Calculated properties

crystal  system  method  remark  result
hydroxylated α-Al₂O₃(0001) surface (15.3 bridging OH nm⁻²)  reaction O-H* + O-InMe2* → (O)2InMe* + CH4 (later ligand exchange; following O-H* + InMe3 → O-InMe2* + CH4; the grafted In is bonded to one O and one OH of the surface), surface supercell of 1.37 nm²  r²SCAN+rVV10  this method missed its lab check on barriers  activation barrier 0.90 eV; reverse barrier (from the adsorbed products) 1.55 eV
clean Si(001)-2×1  reaction NH3(g) → NH2* + H* (dissociative adsorption) at the two atoms of one dimer (bare Si and bare Si), 2.36 nm² cell  HSE06-D3(BJ)//r²SCAN+rVV10  r2SCAN+rVV10 missed its lab check on barriers  activation barrier (from the adsorbed state) 1.12 eV; transition-state energy (relative to the separated reactants) -0.53 eV; reverse barrier 1.72 eV
pristine Co(0001)  reaction Mo(MeCp)(CO)2(NO) → Mo(MeCp)(CO)2* + NO* (Mo(MeCp)(CO)2(NO) = dicarbonyl(methylcyclopentadienyl)(nitrosyl)molybdenum), supercell area of 0.84 nm²  optB88-vdW//r²SCAN+rVV10  r2SCAN+rVV10 missed its lab check on barriers; a higher saddle may lie on the way; other bonds change too  activation barrier (from the adsorbed state) 0.31 eV; transition-state energy (relative to the separated reactants) -2.65 eV
amorphous SiO2 with 4.1 OH per nm²  reaction Hthd → thd* + H* (by O-H scission, opening one of the surface's Si-O bonds; Hthd = 2,2,6,6-tetramethyl-3,5-heptanedione (enol)), 1.45 nm² cell  rev-vdW-DF2//r²SCAN+rVV10  r2SCAN+rVV10 missed its lab check on barriers; one patch of a glass that a learned potential made; the slab has a lower form  activation barrier (from the adsorbed state) 1.42 eV; transition-state energy (relative to the separated reactants) 0.26 eV
otherwise H-covered Si(110)  reaction SiCl3* + H* → SiCl2* + HCl(g) (elimination from an adsorbed fragment; the group's Cl leaves with the other site's H, and its Si atom bonds to that site) at two bonded surface atoms (Ge-SiCl3 and Ge-H), 1.25 nm² cell  HSE06-D3(BJ)//r²SCAN+rVV10 with a CCSD(T) cluster correction  not checked against measurements; the saddle may be that of another motion  activation barrier 2.84 eV; reverse barrier (from the adsorbed products) 0.59 eV
β-Si3N4(0001) with 6.0 NH2 and 6.0 NH per nm²  reaction N-H* + Zr(NMe2)4 → N-Zr(NMe2)3* + HNMe2 (first ligand exchange), 1.50 nm² cell  RPBE//r²SCAN+rVV10  r2SCAN+rVV10 missed its lab check on barriers  activation barrier (from the adsorbed state) 1.28 eV; transition-state energy (relative to the separated reactants) 1.84 eV; reverse barrier (from the adsorbed products) 0.34 eV; overall barrier (largest rise from any state to a later one, desorption included) 1.84 eV
bare Mo(110)  reaction Ru(tmm)(CO)3 → C7H5O3Ru* + H* (by C-H scission; Ru(tmm)(CO)3 = tricarbonyl(trimethylenemethane)ruthenium), 1.12 nm² cell  rev-vdW-DF2//r²SCAN+rVV10  r2SCAN+rVV10 missed its lab check on barriers; the adsorbed molecule has a nearly broken bond  activation barrier (from the adsorbed state) 0.54 eV
Ru(0001) with 4.0 Cl per nm² on its terrace  etch step *RuO + *Cl → RuOCl(g) (the Ru is an adatom, and takes Cl from the terrace), 1.01 nm² cell  rev-vdW-DF2//r²SCAN+rVV10  not checked against measurements; a higher saddle may lie on the way  activation barrier 0.41 eV
bare InP(110)  reaction Zn (adatom) + In (top layer) → Zn (top layer) + In (adatom) (an adatom's exchange into the top layer), surface supercell of 1.47 nm²  HSE06-D3(BJ)//r²SCAN+rVV10  not checked against measurements  activation barrier 1.17 eV; reverse barrier 1.52 eV
AlN(0001) (top-layer Al sites: 75% Al-NH₂, 25% Al-NH₃)  etch step *Al + *NH2 + HF(g) + HF(g) → *Al-F + HF(g) + NH3(g) (HF turning NH2 into NH3, with a second HF as the proton's relay), in-plane cell area of 1.00 nm²  RPBE//r²SCAN+rVV10  not checked against measurements; a higher saddle may lie on the way; the polar slab has an unscreened field; the saddle covers only a later part of the step  activation barrier (from the start of the path) 2.12 eV; transition-state energy (relative to the separated reactants) 1.14 eV
clean AlN(10-10)  reaction Mg (adatom) + Al (top layer) → Mg (top layer) + Al (adatom) (an adatom's exchange into the top layer), 1.23 nm² cell  HSE06-D3(BJ)//r²SCAN+rVV10  not checked against measurements  activation barrier (from an intermediate) 1.65 eV; reverse barrier 1.19 eV
bare GaN(101̄0) slab  etch step CHF3(g) → CF2 (near the surface, with no covalent bond to it) + F (on 1 Ga) + H (on 1 N) (CHF3 breaking its C-F bond), in-plane cell area of 0.99 nm²  HSE06-D3(BJ)//r²SCAN+rVV10  not checked against measurements  activation barrier (from the adsorbed state) 0.75 eV; transition-state energy (relative to the separated reactants) 0.26 eV; reverse barrier 0.32 eV; overall barrier (largest rise from any state to a later one) 0.75 eV